Computed values

At the r2SCAN+U level, NiO2 [Fd-3m] shows a magnetic moment of 0.00 μB/atom.

According to DFT-HSE06, TiO2-OI [Pbca] has a magnetic moment of 0.00 μB/atom.

According to DFT-r2SCAN, Sc4As3Te [P63/mmc, No. 194] has a magnetic moment of 0.00 μB/atom.

According to r2SCAN+rVV10, Na3SnBi2 [Pmma, No. 51] has a magnetic moment of 0.00 μB/atom.

According to DFT-r2SCAN, Ta5Au [P4/mmm, No. 123] has a magnetic moment of 0.00 μB/atom.

At the B3LYP level, Li2Ti3Pd2AuInAl2 [Imm2] shows a magnetic moment of 0.00 μB/atom.

At the r2SCAN+rVV10 level, K2HfReO6 [P-6m2] shows a magnetic moment of 0.00 μB/atom.

At the DFT-r2SCAN level, CsWO3 [Pm-3m, No. 221] (remark: the magnetic order is undecided) shows a magnetic moment of 0.02 μB/atom.

At the DFT-HSE06 level, La2ScGaO6 [P21/c, No. 14] shows a magnetic moment of 0.00 μB/atom.

At the DFT-HSE06 level, chalcopyrite CdSiSb2 shows a magnetic moment of 0.00 μB/atom.

According to DFT-r2SCAN, Zr2CN [P4/mmm, No. 123] has a magnetic moment of 0.00 μB/atom.

At the DFT-r2SCAN level, AgCuZn2Au2Si2Te8 [P1, No. 1] shows a magnetic moment of 0.00 μB/atom.

According to DFT-r2SCAN, K7Th6F31 [R3, No. 146] has a magnetic moment of 0.00 μB/atom.

At the DFT-r2SCAN level, ScMo2 [P63/mmc, No. 194] shows a magnetic moment of 0.00 μB/atom.

According to DFT-r2SCAN, Hf2NbAl [Cmcm, No. 63] has a magnetic moment of 0.00 μB/atom.

At the r2SCAN+U level, FeAl2(PO4)3 [R-3c, No. 167] (remark: the magnetic order is undecided) shows a magnetic moment of 0.28 μB/atom.